DFT results

- decomposition of surface-bound CH2CH2I to surface-bound C2H4 and iodine adatom on Ni(111): rev-vdW-DF2 (remark: the saddle is mainly another motion than the bond's breaking) C-I distance in the transition state (breaking bond) 2.21 Å, magnitude of the transition state's imaginary frequency (rigid slab) 16 cm-1, net Bader charge on the adsorbate in the transition state -0.29 e, zero-point correction to the forward barrier -0.03 eV
- the reaction CH3I* → CH3* + I* on Si-terminated Mo3Si(110): rev-vdW-DF2 C-I distance in the transition state (breaking bond) 2.63 Å, magnitude of the transition state's imaginary frequency (rigid slab) 432 cm-1, net Bader charge on the adsorbate in the transition state -0.18 e, zero-point correction to the forward barrier -0.04 eV